Computed values

With HSEsol, we obtain for Cd4S3Se [Pm] a calculated band gap E_g of 1.79 eV.
Calculations on AgLaSb2 [P4/nmm, #129] with SCAN (remark: doubtful) yield an electronic DOS in a window of about ±0.2 eV centered on the Fermi energy of 0.215 states/eV per atom.